DFT results

c-In2O3, Zr_{In}-V_{In}, charge -1, spin 1/2, on the In site with 6 O at a mean 2.18 Å and the In site with 6 O at a mean 2.19 Å, about C1 symmetry, nucleus: In with 6 O at 2.12 to 2.22 Å, 2.16 Å from the atom with the most spin
functional: PBEsol on HSE06 geometries
remark: this charge is never the stable one; the isotropic part lacks core polarization
Fermi contact hyperfine parameter a of ¹¹⁵In: -126 MHz
anisotropic ¹¹⁵In hyperfine interaction constant b (A∥ = a + 2b): -1.58 MHz